With ωB97M-V//ωB97X-D3(BJ), we obtain for the gas-phase dissociation SiPhCl2⁻ → SiCl2⁻ + Ph (remark: not checked against measurements) an energy of dissociation at 0 K of 3.72 eV.